Calculated properties

r²SCAN predicts that the point defect Sn(Sb) in HfNb2Sb in Cmcm (12.5% Sn substitution) has a D(E) averaged from about 0.4 eV below to about 0.4 eV above E_F of 0.679 states/eV per atom.
GGA-PBEsol predicts that Nb2Fe in I4/mmm has a D(E) averaged from about 0.4 eV below to about 0.4 eV above E_F of 0.943 states/eV per atom, a spin polarisation in the vicinity of the Fermi level of 28.45 % and a maximum atom-resolved spin moment of 1.121 μB.
GGA-PBEsol gives the neutral point defect P(Fe) in Ta4FeP in P4/mcc (simulation box of 24 atoms) a D(E) averaged from about 0.4 eV below to about 0.4 eV above E_F of 0.754 states/eV per atom.
HSE06 predicts that a neutral In-on-Pd antisite (14-fold site) in CaPd4In2Sn in R-3m (32-atom cell) has a D(E) averaged from about 0.4 eV below to about 0.4 eV above E_F of 0.290 states/eV per atom.
HSE03 predicts that the point defect La(Ba) in Ba2MgPd4In3 in C222 (on 1 of 6 sublattice sites) has a D(E) averaged from about 0.4 eV below to about 0.4 eV above E_F of 0.489 states/eV per atom.
MGGAC gives the point defect Fe(Pt) (next to 3 Mg, 5 Pd and 4 Pt) in Mg2Pt3Pd2 in C2/m (on 1 of 12 sublattice sites) a D(E) averaged from about 0.4 eV below to about 0.4 eV above E_F of 0.507 states/eV per atom, a spin polarisation in the vicinity of the Fermi level of -13.78 %, a total spin moment per cell of 4.198 μB and a maximum atom-resolved spin moment of 3.454 μB.
HSE06 gives the point defect Mg(Sc) (12-fold site) in Sc5Pd4Si6 in C2/m (on 1 of 10 sublattice sites) a D(E) averaged from about 0.4 eV below to about 0.4 eV above E_F of 0.239 states/eV per atom.
AM05 gives Zr3TiTa2Ge4 in Amm2 a D(E) averaged from about 0.4 eV below to about 0.4 eV above E_F of 0.511 states/eV per atom.